DFT results

Crystal & Symmetry & Functional & Theoretical absorption edge offset above E$_g$ [eV] & Photon energy at which the direct absorption coefficient reaches 10 μm⁻¹ [eV] & Coefficient of direct absorption for 589 nm light [per μm] & Photovoltaic efficiency limit of a 0.5 μm film from direct optical transitions [%] \\
\hline
Sr$_6$Pd$_5$O$_{15}$ & No. 5 & r2SCAN shifted to the HSE06 gap & 0.09 & 3.23 & 0.00 & 9.6 \\
CaLaMnTiO$_6$ & No. 7 & r2SCAN+U shifted to the HSE06 gap & 0.56 & 3.99 & 0.00 & 10.1 \\